Calculated properties

Zr3Cd (Pm-3n)
functional: HSE06
near-Fermi-level density of states (DOS, window half-width ≈ 0.4 eV): 0.655 states/eV per atom

Co2AlGaGe2 (Pmc21), 1 + 1 superlattice
functional: LDA
near-Fermi-level density of states (DOS, window half-width ≈ 0.4 eV): 0.559 states/eV per atom

orthorhombic PbSnPt10 (Pmma), 2 + 2 superlattice
functional: HSE06
near-Fermi-level density of states (DOS, window half-width ≈ 0.4 eV): 0.628 states/eV per atom

tetragonal Pd4Nb (I4/m)
functional: PBEsol
near-Fermi-level density of states (DOS, window half-width ≈ 0.4 eV): 0.789 states/eV per atom

B2 RhGa (Pm-3m)
functional: M11-L
near-Fermi-level density of states (DOS, window half-width ≈ 0.4 eV): 0.507 states/eV per atom

rhombohedral TiSeS (R-3m), 4 + 4 superlattice
functional: rev-vdW-DF2
near-Fermi-level density of states (DOS, window half-width ≈ 0.4 eV): 0.328 states/eV per atom

tetragonal Pd3TaMg2 (P4/mmm)
functional: TM
near-Fermi-level density of states (DOS, window half-width ≈ 0.4 eV): 0.459 states/eV per atom

tetragonal CuIr2Co2Fe3 (P4mm), 1 + 1 superlattice
functional: LDA
near-Fermi-level density of states (DOS, window half-width ≈ 0.4 eV): 1.014 states/eV per atom
spin polarization near the Fermi level: -8.66 %
max. atomic spin moment m_s: 2.725 μ_B

orthorhombic ordered Hf0.5Ti0.5Ir (Pmmm), 3 + 3 superlattice
functional: r2SCAN
near-Fermi-level density of states (DOS, window half-width ≈ 0.4 eV): 0.727 states/eV per atom

WCo5 (Cmmm)
functional: LDA
near-Fermi-level density of states (DOS, window half-width ≈ 0.4 eV): 1.442 states/eV per atom
spin polarization near the Fermi level: -8.25 %
max. atomic spin moment m_s: 0.602 μ_B

rhombohedral WPtSe4 (R-3m), 2 + 2 superlattice
functional: rev-vdW-DF2
near-Fermi-level density of states (DOS, window half-width ≈ 0.4 eV): 0.363 states/eV per atom

orthorhombic PtV5 (Cmmm)
functional: LDA (VWN)
near-Fermi-level density of states (DOS, window half-width ≈ 0.4 eV): 0.916 states/eV per atom

BaSr3In4P4 (I4mm)
functional: HSE06
near-Fermi-level density of states (DOS, window half-width ≈ 0.4 eV): 0.184 states/eV per atom

hexagonal InAlV4C2 (P-6m2), 1 + 1 superlattice
functional: vdW-DF
near-Fermi-level density of states (DOS, window half-width ≈ 0.4 eV): 0.633 states/eV per atom

trigonal TaZrSTe3 (P3m1)
functional: rev-vdW-DF2
near-Fermi-level density of states (DOS, window half-width ≈ 0.4 eV): 0.469 states/eV per atom

monoclinic MoReB2 (P2/c), 2 + 2 superlattice
functional: TM
near-Fermi-level density of states (DOS, window half-width ≈ 0.4 eV): 0.505 states/eV per atom

trigonal Co2Ru2MoNb (P-3m1), 2 + 2 superlattice
functional: PBEsol
remark: doubtful: the average over energy may be far from the value at the Fermi level itself, and can even change the other way
near-Fermi-level density of states (DOS, window half-width ≈ 0.4 eV): 0.702 states/eV per atom

tetragonal AlNiRuCo (P4/nmm), 1 + 1 superlattice
functional: LDA
near-Fermi-level density of states (DOS, window half-width ≈ 0.4 eV): 1.217 states/eV per atom
spin polarization near the Fermi level: -19.48 %
max. atomic spin moment m_s: 1.054 μ_B

tetragonal ZrHfSc2N4 (P4/mmm), 1 + 1 superlattice
functional: r2SCAN
near-Fermi-level density of states (DOS, window half-width ≈ 0.4 eV): 0.213 states/eV per atom

monoclinic Pd4Pt4WMo (P2/m), 1 + 1 superlattice
functional: TPSS
near-Fermi-level density of states (DOS, window half-width ≈ 0.4 eV): 0.784 states/eV per atom

monoclinic GaHg3Sr2Ba2 (Pm), 2 + 2 superlattice
functional: HSE06
near-Fermi-level density of states (DOS, window half-width ≈ 0.4 eV): 0.708 states/eV per atom

TiTaRe4 (F-43m)
functional: TM
near-Fermi-level density of states (DOS, window half-width ≈ 0.4 eV): 1.107 states/eV per atom

orthorhombic V2CrC (Cmcm)
functional: TM
near-Fermi-level density of states (DOS, window half-width ≈ 0.4 eV): 0.673 states/eV per atom

trigonal BiZn2CdSb (P3m1), 1 + 1 superlattice
functional: WC
near-Fermi-level density of states (DOS, window half-width ≈ 0.4 eV): 0.322 states/eV per atom